DFT results

SevenNet-l3i5 (machine-learned potential) gives Y3InN [Pm-3m] a G_Hill of 41.57 GPa, a polycrystalline Young's modulus (Hill) of 106.4 GPa, a c11 of 141.3 GPa, a c12 of 49.89 GPa, a c44 of 39.02 GPa and a polycrystalline Poisson's ratio ν (Hill average) of 0.279.
HSEsol predicts that YCr2AlO6 [R3] has a G_Hill of 106.1 GPa, a polycrystalline Young's modulus (Hill) of 274.3 GPa, a c11 of 381.8 GPa, a c12 of 182.8 GPa, a c13 of 143.2 GPa and a c33 of 302.9 GPa.
PET-OMat-S (machine-learned potential) gives InGa4Sb2As3 [Imm2] a G_Hill of 29.05 GPa, a polycrystalline Young's modulus (Hill) of 72.93 GPa, a polycrystalline Poisson's ratio ν (Hill average) of 0.255, an empirically estimated Vickers hardness of 4.386 GPa, a polycrystalline P-wave velocity of 4.113 km/s and a transverse acoustic velocity v_T in polycrystalline form of 2.358 km/s.
SevenNet-l3i5 (machine-learned potential) gives IrTl2BiO8 [Cmmm] a G_Hill of 38.92 GPa, a polycrystalline Young's modulus (Hill) of 102.6 GPa, a polycrystalline Poisson's ratio ν (Hill average) of 0.319, a polycrystalline P-wave velocity of 4.007 km/s, a transverse acoustic velocity v_T in polycrystalline form of 2.068 km/s and a Debye temperature from elastic constants of 284.2 K.